Simulation summary

polar o-phase (Pca21) Hf0.5Zr0.5O2 (001) film with 6 layers of metal ions and vacuum on both sides, c as polar axis, alternating Hf and Zr planes, 1×2 cell, positive face terminated by 2 OH⁻ and negative face by 2 H⁺, 2 Lu for Hf with 1 O vacancy per cell of 53 Å², dopants in the outermost cation layer on the positive side; PBEsol on r²SCAN+rVV10 geometries (remark: the same calculation in r2SCAN+rVV10 missed its lab check; includes a lasting rearrangement of the host; includes a rearrangement of a face with the dopants in the middle); segregation energy from the film's middle (negative if favorable): -0.007 eV per Lu